First-principles data

| Compound | Space group | Functional | Remark | Energy relative to the composition-weighted average of Al3As2Sb and Ga3As2Sb in their Imm2 forms [meV atom⁻¹] |
|---|---|---|---|---|
| Al3Ga3As4Sb2 | Cm | r²SCAN+D3(BJ) | doubtful: it includes the strain energy of another functional's geometry | 3.821 |